DFT results

| compound | symmetry | system | method | remark | result |
|---|---|---|---|---|---|
| silicon tetrabromide | C2/c | - | mBEEF | - | calculated bandgap energy 5.0 eV |
| HfBaN₂O₈ | P3̄ | - | hybrid DFT (HSE06) | - | V/N 12 Å3/atom |
| Ag₆AuPtSc₄ | I4mm | - | r2SCAN+rVV10+SOC | - | average DOS within approximately ±0.4 eV of the Fermi level 0.394 states/eV per atom |
| Al₃Co₃Ti₂ | P4mm | - | DFT (LDA) | - | average DOS within approximately ±0.2 eV of the Fermi level 0.602 states/eV per atom |
| PtNiBa₂O₆ | P3m1 | - | LDA+U | doubtful | calculated direct band gap 1.193 eV |
| YbPt5 | P6/mmm | +2.4% uniaxial strain along [0001] | MACE-MPA-0 (machine-learned potential) | - | strain-induced change in total energy 7.710 meV per atom; tension-positive uniaxial stress 5.561 GPa |
| Cd₄S₂SeTe | P3m1 | - | HSE06+D3(BJ) | - | calculated direct band gap 0.826 eV |
| CaCsSbCl₆ | P312 | -0.5% isotropic strain within the (0001) plane | DD-r2SCANH | - | calculated direct band gap 6.015 eV; median optical transition energy 10.81 eV |
| CuZn₂La₂ | C2/m | - | DFT (r2SCAN) | - | V/N 23 Å3/atom |
| xenon | Im3̄m | - | HSE06+D3 | doubtful | orientationally averaged effective hole mass (harmonic average) 2.031 m_e |
| A15 V3Sn | Pm-3n | -3.6% uniaxial strain along [111], other dimensions held | hybrid DFT (HSE06) | - | average DOS within approximately ±0.2 eV of the Fermi level 0.815 states/eV per atom; strain-induced change in total energy 12.77 meV per atom; tension-positive uniaxial stress -8.322 GPa |
| Li2MnCl4 | I-42m | spins 120° spiral | hybrid DFT (HSE06) | - | largest local magnetic moment (spin contribution) 4.508 μ_B; ΔE vs. the calculation with initially parallel spins -0.499 meV per Mn atom |
| YbNaF₃ | Pm3̄m | - | hybrid DFT (HSE06) | 4f levels left out | calculated bandgap energy 7.1 eV |
| Al₂Mo₅C₂N | R3̄m | - | r2SCAN+rVV10 | - | average DOS within approximately ±0.2 eV of the Fermi level 0.799 states/eV per atom |
| Al₃CuSc₂ | P3m1 | - | DFT (r2SCAN) | - | crystal density 3.680 g/cm3; mean NN distance 2.662 Å; length of lattice vector a 4.377 Å; lattice parameter c 6.376 Å; d_avg (Al site to first-shell neighbours) 2.726 Å |
| AlPbPt₆ | P4/mmm | - | r2SCAN-L | - | V/N 16 Å3/atom |